Calculations on LiBaNpTe3 (space group Cmcm) with r2SCAN+rVV10 yield a number of electrons in occupied 5p states per Ba atom of 6.0, an occupied Ba 5p band centre relative to the VBM of -13.62 eV, a number of electrons in occupied 6d states per Np atom of 2.0, a number of electrons in occupied 5f states per Np atom of 4.2, an occupied Np 5f band centre relative to the VBM of -0.58 eV and a number of electrons in occupied 5s states per Te atom of 1.7. With r2SCAN+rVV10, we obtain for RbK3Au2Bi2 (space group Pm) a number of electrons in occupied 6s states per Bi atom of 1.8, an occupied Bi 6s band centre relative to the VBM of -10.17 eV, a number of electrons in occupied 6p states per Bi atom of 4.3 and an occupied Bi 6p band centre relative to the VBM of -1.30 eV. Calculations on silver lead chloride (Ag3PbCl8) (space group Cm) with r2SCAN+rVV10 yield a number of electrons in occupied 4d states per Ag atom of 9.6, a DOS-weighted average of E − E_F over occupied Ag 4d states of -3.39 eV, a number of electrons in occupied 6s states per Pb atom of 2.0, a DOS-weighted average of E − E_F over occupied Pb 6s states of -6.25 eV, a number of electrons in occupied 6p states per Pb atom of 1.3 and a number of electrons in occupied 3p states per Cl atom of 5.4. Calculations on Ti2Fe4Al3 (space group P-3m1) with r²SCAN yield a number of electrons in occupied 3d states per Ti atom of 2.9, a DOS-weighted average of E − E_F over occupied Ti 3d states of -2.17 eV, a number of electrons in occupied 3d states per Fe atom of 7.0, a DOS-weighted average of E − E_F over occupied Fe 3d states of -1.76 eV, a number of electrons in occupied 3p states per Al atom of 2.5 and a DOS-weighted average of E − E_F over occupied Al 3p states of -3.55 eV.